DFT (r2SCAN) gives tetragonal Na2CdGeO4 in I-4, no. 82 a formation energy of -1.8 eV/atom. DFT (r2SCAN) gives a (112) slab of monoclinic BaLaMgRuO6 in Cm, no. 8 a surface energy of 1.3 J/m2. hybrid DFT (HSE06) gives monoclinic ScV3O9 in P21/m, no. 11 a formation energy of -2.6 eV/atom. r²SCAN+U+rVV10 predicts that monoclinic Sr2CoSbO6 in C2/m, no. 12 has a volume of 12 Å³/atom. DFT (r2SCAN) gives orthorhombic BaFeF4 in Cmc21, no. 36 a shear modulus of 23 GPa and a Young's modulus of 62 GPa. DFT (r2SCAN) predicts that the (015) surface of CoNi2 in Immm has a work function of 4.7 eV. DFT (r2SCAN) gives tetragonal Ca2PtIn8 in P4/mmm, no. 123 a calculated band gap of 0.0 eV. r²SCAN+U predicts that cubic SrCu3Mn4O12 in Im-3, no. 204 has a calculated band gap of 0.5 eV. phonons alone in r²SCAN, at 300 K predicts that Sc3P2Te in P63/mmc has a mean free path of electrons at 300 K in r2SCAN of 15.1 nm. r²SCAN+rVV10 gives hexagonal Ca3N in P63/mcm, no. 193 a width of the clear window above the lowest plasmon of 0.11 eV, a width of the hyperbolic range of photon energy of 0.00 eV, a chroma C* of 42, a lightness L* of 61, a redness a* of 35 and a yellowness b* of 24. DFT (r2SCAN) gives tetragonal TbAuSb2 in P4/nmm, no. 129 (remark: 4f moments left out) a magnetic moment of 0.0 μB/atom. DFT (r2SCAN) predicts that a (100) slab of C15 ZrFe2 has a work function of 3.7 eV.